CsRb<sub>2</sub>ReO<sub>4</sub> [I-4]
functional: mBJ
computed minimum direct energy gap: 2.828 eV

Pb2Mg2SSe3 [P4mm]
functional: r²SCAN
volume per atom: 25 Å³/atom

Rb<sub>2</sub>PdH<sub>6</sub> [Fm-3m], +1% biaxial strain in the (001) plane
functional: PBEsol0
volume per atom: 17 Å³/atom

Ag<sub>2</sub>CoSnS<sub>4</sub> [I-4], +0.5% biaxial strain in the (001) plane
functional: r²SCAN
ε<sub>zz</sub> (z normal to the (001) plane): -0.731 %

C<sub>12</sub>H<sub>6</sub>Te<sub>6</sub> [C2/c]
functional: B3LYP
computed band-gap energy: 1.7 eV

B19 MoRh, +2.4% uniaxial strain along [100], other dimensions held
functional: vdW-DF-cx
DOS near E<sub>F</sub> (about ±0.2 eV): 0.807 states/eV per atom
average v<sub>F</sub>: 5.055 10⁵ m/s

Nb<sub>3</sub>W<sub>3</sub>Ga<sub>2</sub> [R32], +0.5% biaxial strain in the (11-20) plane
functional: GGA-PBEsol
DOS near E<sub>F</sub> (about ±0.2 eV): 1.019 states/eV per atom
E<sub>strained</sub> − E<sub>unstrained</sub>: 0.768 meV atom⁻¹
mean in-plane stress σ<sub>∥</sub> (positive = tensile): 1.535 GPa

Cu<sub>2</sub>Zn<sub>2</sub>F<sub>7</sub> [C2/m]
functional: GGA-PBEsol
⟨d<sub>NN</sub>⟩ (Cu site, 6-fold coordination): 2.154 Å

Sc<sub>2</sub>Hf<sub>3</sub>N<sub>4</sub> [P-3m1]
functional: HSE
computed band-gap energy: 0.0 eV

MgCd<sub>2</sub>Te<sub>3</sub> [C2], +3% shear strain between [100] and [010]
functional: optB88-vdW
computed band-gap energy: 0.7 eV

CuBeSe2 [I-42d], +0.5% uniaxial strain along [110]
functional: HSE
DOS near E<sub>F</sub> (about ±0.2 eV): 0.510 states/eV per atom

K<sub>2</sub>AcBiSe<sub>4</sub> [P2/m]
functional: LAK
computed minimum direct energy gap: 2.375 eV

Rb<sub>2</sub>SnSe<sub>2</sub>O<sub>8</sub> [R-3m]
functional: r²SCAN
ΔH<sub>f</sub>: -1.3 eV/atom

NiMnSb<sub>2</sub>O<sub>8</sub> [Cmmm]
functional: PET-OMat-S (machine-learned potential)
lowest zone-center optical phonon frequency (negative if imaginary): 112.6 cm⁻¹

Ca<sub>4</sub>BiSe<sub>2</sub>Cl [I4/mmm]
functional: BLYP
volume per atom: 30 Å³/atom

W2VSnS8 [Imm2], -2.25% biaxial strain in the (010) plane
functional: HSE06+D3(BJ)
volume per atom: 17 Å³/atom